At the r²SCAN+D3(BJ) level, TaMo₃S₆Se₂ (Imm2) (remark: doubtful: it includes the strain energy of another functional's geometry) shows an enthalpy of formation of -1.04 eV atom⁻¹.

At the WC level, the Mg-Pd-In compound Mg₂PdIn (F4̄3m) shows a near-Fermi-level density of states (DOS, window half-width ≈ 0.2 eV) of 0.246 states/eV per atom and an average electron speed at the Fermi level of 11.18 10⁵ m/s.

At the LDA (VWN) level, PtOTe (P3m1) (remark: doubtful) shows a near-Fermi-level density of states (DOS, window half-width ≈ 0.2 eV) of 0.116 states/eV per atom.

According to rigid-ion Morse (force field), ordered Sn₀.₂₅Si₀.₇₅O₂ (Cmmm) (-0.8% [001] uniaxial strain) has a strain energy of 0.725 meV/atom and a longitudinal stress in uniaxial tension (+) or compression (−) of -3.205 GPa.

According to r²SCAN, Hf4S5TeSe2 (Cm) has a ⟨d⟩ from the Hf site to its 6 NNs of 2.625 angstrom.

According to r²SCAN, InCu₇O₄ (indium copper oxide) (C2/m) (biaxially strained by -3% in the (001) plane) has a calculated electronic band gap of 0.38 eV.

At the PBE+D3(BJ) level, tungsten triselenide (P4/mbm) (biaxially strained by +1.5% in the (001) plane) shows a cell parameter a of 11.98 angstrom, a lattice parameter c of 3.829 angstrom, a ρ of 5.085 g/cm3, a mean nearest-neighbour distance of 2.310 angstrom, a shortest Se nearest-neighbour distance of 2.268 angstrom and a longest Se bond length in the first coordination shell of 2.437 angstrom.

At the HSE level, a two-dimensional (2D) nanosheet of ordered ZrS₁.₅Se₀.₅ shows an ionization potential (IP) of 7.31 eV.

At the revTPSS level, a sheet of Hf2Se3S (-0.8% uniaxial strain along a shortest lattice vector) shows an ionization potential (IP) of 5.57 eV.

According to GGA-PBE, Cs2TaNbO6 (P4/mmm) (remark: doubtful) has a hole effective mass (harmonic mean over directions) of 1.439 m₀.

At the PET-OMat-S (machine-learned potential) level, MoPdGe (P-62m) (-3% biaxial strain in the (10-10) plane) shows a V/N of 15.1 A^3/atom.

At the optB88-vdW level, HgPNI₂ (Amm2) (remark: doubtful: the k-points may have missed a band edge, or a crossing of bands) shows an electron effective mass of 0.89 m₀.

At the PBE+D3(BJ) level, 2H-tin(IV) sulfide (P3̄m1) (biaxially strained by -0.8% in the (0001) plane) shows a V/N of 22.4 A^3/atom.

At the rev-vdW-DF2 level, ordered CoGe₀.₂₅Si₀.₇₅ (R3) shows a V/N of 11.2 A^3/atom.

At the GGA-PBE level, ReVS4 (P-3m1) shows a near-Fermi-level density of states (DOS, window half-width ≈ 0.4 eV) of 0.655 states/eV per atom, a spin polarization near the Fermi level of -7.34 % and a maximum site-projected spin moment of 0.642 μ_B.

At the optB88-vdW level, the Pb-Pd compound Pb₂Pd (I4/mmm) shows a near-Fermi-level density of states (DOS, window half-width ≈ 0.2 eV) of 0.625 states/eV per atom and an average electron speed at the Fermi level of 7.340 10⁵ m/s.

At the GGA-PBEsol level, ordered Sc₀.₅In₀.₅N (P4/mmm) (+1.5% [001] uniaxial strain) shows a mean transverse normal strain of -0.390 %.

According to MACE-MPA-0 (machine-learned potential), ordered Co₂Hf₀.₅Zr₀.₅Si₂ (Cmmm) (+1.5% [010] uniaxial strain) has a V/N of 13.6 A^3/atom.

At the GGA-PBE level, YGaAlN₃ (yttrium gallium aluminum nitride) (P3m1) (remark: doubtful: the cell is unstable against strain in DFT) shows an elastic stiffness c11 of 338.8 GPa, an elastic stiffness c12 of 136.0 GPa, an elastic stiffness c13 of 82.75 GPa, an elastic stiffness c33 of 415.8 GPa and an elastic stiffness c44 of 21.15 GPa.

At the GGA-PBEsol level, ordered Ba₀.₅Sr₀.₅PbO₃ (P4/mmm) (remark: doubtful) shows a near-Fermi-level density of states (DOS, window half-width ≈ 0.2 eV) of 0.113 states/eV per atom.

At the SevenNet-l3i5 (machine-learned potential) level, the Ag-Cu-Sn compound Ag₃Cu₃Sn₂ (Pmm2) shows a V/N of 17.1 A^3/atom.

According to GGA-PBEsol, dicopper oxide (Pn3̄m) (+2.4% (111) biaxial strain, out-of-plane dimension fixed) has a frequency of the lowest Γ-point optical mode (negative values denote imaginary frequencies) of 66.30 1/cm.

According to r²SCAN+SOC, ordered Ta₃.₅Nb₀.₅CN (Pm) (biaxially strained by -1.2% in the (010) plane) has a near-Fermi-level density of states (DOS, window half-width ≈ 0.4 eV) of 0.355 states/eV per atom.

According to PBE0, LiScS₂ (lithium scandium sulfide) (P6̄m2) has a calculated electronic band gap of 2.61 eV.